Computed values

Task: estimate the r²SCAN + SOC result for Y2FeAgC (P4/mmm).
Answer: orbital magnetic moment of silver with spins along c -0.003 μ_B and orbital magnetic moment of iron with spins along the a axis 0.028 μ_B

Q: What does r²SCAN + SOC give for VCoNi14 (Amm2)?
A: The orbital magnetic moment of vanadium with spins along c is -0.016 μ_B.

Task: estimate the r²SCAN + SOC result for FeRh2Ir5 (I4/mmm).
Answer: orbital moment per Fe atom for M ∥ [0 −0.63 1] 0.090 μ_B and orbital moment per Rh atom for M ∥ [0 −0.63 1] -0.005 μ_B

Task: estimate the r²SCAN + SOC result for MnPd15Sb4 (P4/mmm).
Answer: orbital magnetic moment of manganese with spins along c 0.015 μ_B and orbital magnetic moment of manganese with spins along the a axis 0.015 μ_B

Q: What does r²SCAN + SOC give for ZrCrMn (Imma)?
A: The orbital magnetic moment of manganese with spins along the a axis is 0.005 μ_B, the m_orb(Zr) for M ∥ b is -0.007 μ_B and the m_orb(Mn) for M ∥ b is 0.003 μ_B.

Q: What does r²SCAN + SOC give for MnPd₁₄Cu (P4/mmm)?
A: The orbital magnetic moment of manganese with spins along c is 0.014 μ_B and the orbital magnetic moment of manganese with spins along the a axis is 0.016 μ_B.

Task: estimate the r²SCAN + SOC result for CaCo₂Ga (R-3m).
Answer: orbital magnetic moment of gallium with spins along c -0.004 μ_B and orbital magnetic moment of gallium with spins along the a axis 0.005 μ_B

Q: What does r²SCAN + SOC give for MnInGaS4 (R3m)?
A: The μ_orb of Mn (spins ∥ [212]) is 0.005 μ_B and the m_orb(Mn) for M ∥ b is 0.005 μ_B.

Task: estimate the r²SCAN + SOC result for CsLiMnS2 (I-4m2).
Answer: orbital magnetic moment of manganese with spins along c 0.007 μ_B and μ_orb of Mn (spins ∥ [1 −1 0]) 0.006 μ_B

Q: What does r²SCAN + SOC give for Zr₂Fe₃Cu (P6₃/mmc)?
A: The orbital magnetic moment of zirconium with spins along c is -0.013 μ_B, the orbital magnetic moment of iron with spins along c is 0.047 μ_B, the orbital magnetic moment of zirconium with spins along the a axis is -0.009 μ_B and the orbital magnetic moment of iron with spins along the a axis is 0.042 μ_B.

Q: What does r²SCAN + SOC give for Sc2CoSi2 (Pbam)?
A: The orbital magnetic moment of cobalt with spins along the a axis is 0.053 μ_B and the m_orb(Co) for M ∥ b is 0.039 μ_B.

Task: estimate the r²SCAN + SOC result for TaMn₂Pt₃ (P4/mmm).
Answer: orbital magnetic moment of tantalum with spins along c -0.032 μ_B, orbital magnetic moment of manganese with spins along c 0.023 μ_B and μ_orb of Mn (spins ∥ [110]) 0.025 μ_B

Task: estimate the r²SCAN + SOC result for V₃W₂Cr (Cmmm).
Answer: orbital magnetic moment of tungsten with spins along the a axis -0.004 μ_B and orbital magnetic moment of chromium with spins along the a axis -0.016 μ_B

Q: What does r²SCAN + SOC give for La2CoSi (Amm2)?
A: The orbital moment per Co atom for M ∥ [0 0.91 1] is 0.092 μ_B and the orbital moment per Co atom for M ∥ [0 1 −0.16] is 0.086 μ_B.

Q: What does r²SCAN + SOC give for CoPd (R-3m)?
A: The orbital magnetic moment of palladium with spins along the a axis is 0.029 μ_B.

Task: estimate the r²SCAN + SOC result for SrFeAlO₄ (I-4).
Answer: μ_orb of Fe (spins ∥ [110]) 0.015 μ_B and μ_orb of Fe (spins ∥ [1 −1 0]) 0.015 μ_B

Q: What does r²SCAN + SOC give for ScZr₂Co₃ (P-3m1)?
A: The orbital magnetic moment of scandium with spins along c is -0.013 μ_B and the orbital magnetic moment of scandium with spins along the a axis is -0.012 μ_B.

Task: estimate the r²SCAN + SOC result for Li₂EuHfF₈ (I-4).
Answer: orbital magnetic moment of europium with spins along c -0.010 μ_B and μ_orb of Eu (spins ∥ [110]) -0.020 μ_B

Task: estimate the r²SCAN + SOC result for Heusler Ru₂MnSi (Fm-3m).
Answer: μ_orb of Ru (spins ∥ [1 1 −1]) -0.019 μ_B and μ_orb of Mn (spins ∥ [1 1 −1]) 0.032 μ_B

Task: estimate the r²SCAN + SOC result for FeCoGe₄ (I4/mcm).
Answer: orbital magnetic moment of iron with spins along the a axis 0.055 μ_B

Task: estimate the r²SCAN + SOC result for ScMnSn (P-62m).
Answer: orbital moment per Sc atom for M ∥ [1 0.61 0] -0.004 μ_B, orbital moment per Mn atom for M ∥ [1 0.61 0] 0.020 μ_B, orbital moment per Sc atom for M ∥ [−0.15 1 0] -0.004 μ_B and orbital moment per Mn atom for M ∥ [−0.15 1 0] 0.016 μ_B

Task: estimate the r²SCAN + SOC result for Ni₃Pd₃Pt₂ (Immm).
Answer: orbital magnetic moment of platinum with spins along c 0.081 μ_B

Q: What does r²SCAN + SOC give for LiAlCr₄S₈ (F-43m)?
A: The orbital magnetic moment of chromium with spins along c is -0.016 μ_B.

Q: What does r²SCAN + SOC give for LaCrSeO6 (P-31c)?
A: The orbital moment per Cr atom for M ∥ [−0.09 −0.15 1] is -0.024 μ_B and the orbital moment per Cr atom for M ∥ [1 −0.01 0] is -0.023 μ_B.

Task: estimate the r²SCAN + SOC result for Zr4FeSi (P4/mcc).
Answer: orbital magnetic moment of zirconium with spins along the a axis -0.008 μ_B

Task: estimate the r²SCAN + SOC result for VNi₆Rh₂ (C2/m).
Answer: orbital moment per V atom for M ∥ [1 0 0.35] -0.011 μ_B, orbital moment per Rh atom for M ∥ [1 0 0.35] 0.023 μ_B and m_orb(Rh) for M ∥ b 0.023 μ_B

Task: estimate the r²SCAN + SOC result for C₂₄H₁₆HgMn₂N₄S₆Sb₂ (P-1).
Answer: orbital moment per Mn atom for M ∥ [1 −0.46 0.15] 0.004 μ_B and orbital moment per Mn atom for M ∥ [−0.79 −0.47 1] 0.004 μ_B

Task: estimate the r²SCAN + SOC result for NiPt₆Cu (C2/m).
Answer: orbital moment per Ni atom for M ∥ [−0.70 0 1] 0.022 μ_B, orbital moment per Cu atom for M ∥ [−0.70 0 1] -0.005 μ_B and m_orb(Ni) for M ∥ b 0.006 μ_B

Task: estimate the r²SCAN + SOC result for BaFe2F8 (C2).
Answer: m_orb(Fe) for M ∥ b 0.012 μ_B and orbital moment per Fe atom for M ∥ [0.19 0 1] 0.012 μ_B

Task: estimate the r²SCAN + SOC result for Ba₂MnTaS₆ (Fm-3m).
Answer: orbital magnetic moment of manganese with spins along c 0.010 μ_B

Task: estimate the r²SCAN + SOC result for Hf₂Ni₃Rh₃ (Pmmm).
Answer: orbital magnetic moment of hafnium with spins along the a axis -0.007 μ_B

Task: estimate the r²SCAN + SOC result for V₃Mn₂Al₂ (R-3m).
Answer: orbital magnetic moment of manganese with spins along c 0.009 μ_B and orbital magnetic moment of manganese with spins along the a axis 0.014 μ_B